Simulation summary

DFT-HSE06 run on Li3ScB2O6 in No. 14, As substituting for O (As_O) (site 3 of 3), site fraction 1/24 finished: theoretical largest eigenvalue gap in the neighborhood of the Fermi level = 2.483 eV, theoretical E_LUMO − E_HOMO = 1.673 eV, net spin magnetic moment per cell = 1 μB, largest local magnetic moment (spin contribution) = 0.390 μB
WC run on Sr2Zr3O8 in No. 12, S substituting for O (S_O) (site 1 of 3), site fraction 1/16 finished: theoretical largest eigenvalue gap in the neighborhood of the Fermi level = 3.340 eV, theoretical E_LUMO − E_HOMO = 3.340 eV